crystal; case; functional; remark; Ea from the adsorbed state [eV]; relative energy of the transition state, with the separated reactants as zero [eV]; overall barrier including desorption (largest rise from any state to a later one) [eV]
am-HfO2 with 6.7 F per nm² of surface; ligand transfer F* + HI → I* + HF, which hands I to a top Hf atom (originally bonded to 5 F and 1 O), lateral cell area of 1.19 nm²; rev-vdW-DF2//r2SCAN+rVV10; "r2SCAN+rVV10 missed its lab check on barriers; one patch of a glass that a learned potential made; the barrier may be largely the molecule's release from another site; the products lie above the transition state; the saddle covers only part of the step; the surface is metastable, as it has a lower form"; 0.65; 0.15; 0.82